BaSb₂As₂O₁₁ (space group #166) by HSE06 hybrid DFT -> E_form -1.53 eV per atom
PdMo₃ (space group #223) by PET-OMat-S (machine-learned potential) -> longitudinal wave velocity of the polycrystalline aggregate 5.536 km s⁻¹, S-wave velocity of the polycrystalline material 2.538 km s⁻¹, Debye temperature Θ_D from the average sound velocity 341.1 K
Al₄GaInPd₄ (space group #12), at 6 GPa by MS-PBEl -> density of states within about 0.2 eV of the Fermi energy 0.242 states/eV per atom
AcLi₂NaP₂ (space group #164), -4.5% biaxial strain in the (0001) plane, other dimensions held by MACE-MPA-0 (machine-learned potential) -> strain energy 37.53 meV atom⁻¹, avg. in-plane stress (+ = tension) -7.111 GPa